When MnTiO$_3$-I is calculated with Boltzmann equation in r2SCAN, the off-diagonal share of the lattice thermal conductivity at room temperature from r2SCAN Boltzmann transport is 6.28 % and the mean phonon Γ/ω (r2SCAN, 300 K) is 2.5 %.
We ran Boltzmann equation in r2SCAN on ilmenite-type ZnTiO3 in R-3 and found that its off-diagonal share of the lattice thermal conductivity at room temperature from r2SCAN Boltzmann transport is 9.24 %, its κ$_{ph}$ anisotropy ratio (max/min, 300 K, r2SCAN-BTE) is 1.23, its worst-direction phonon thermal conductivity k$_{ph}$ at room temperature (Boltzmann transport, r2SCAN) is 5.23 W m⁻¹ K⁻¹, its mean fractional phonon linewidth at room temperature from r²SCAN Boltzmann transport calculations is 3.19 % and its mean κ$_{lat}$ at room temperature obtained by solving the phonon Boltzmann equation with r2SCAN force constants is 6.04 W m⁻¹ K⁻¹.
When orthorhombic SrV$_2$O$_6$ in Pbcn is calculated with Boltzmann equation in r2SCAN, the off-diagonal share of the lattice thermal conductivity at room temperature from r2SCAN Boltzmann transport is 22.00 %, the κ$_{ph}$ anisotropy ratio (max/min, 300 K, r2SCAN-BTE) is 2.23, the worst-direction phonon thermal conductivity k$_{ph}$ at room temperature (Boltzmann transport, r2SCAN) is 1.77 W m⁻¹ K⁻¹, the mean fractional phonon linewidth at room temperature from r²SCAN Boltzmann transport calculations is 3.00 % and the mean κ$_{lat}$ at room temperature obtained by solving the phonon Boltzmann equation with r2SCAN force constants is 2.76 W m⁻¹ K⁻¹.
We ran Boltzmann equation in r2SCAN+rVV10 on trigonal AlGeSe$_3$ in P$\bar{3}$1m and found that its off-diagonal share of the lattice thermal conductivity at room temperature from r2SCAN Boltzmann transport is 2.66 %, its κ$_{ph}$ anisotropy ratio (max/min, 300 K, r2SCAN-BTE) is 5.49, its worst-direction phonon thermal conductivity k$_{ph}$ at room temperature (Boltzmann transport, r2SCAN) is 1.60 W m⁻¹ K⁻¹, its mean fractional phonon linewidth at room temperature from r²SCAN Boltzmann transport calculations is 2.07 % and its average lattice thermal conductivity at room temperature (r2SCAN+rVV10) is 6.37 W m⁻¹ K⁻¹.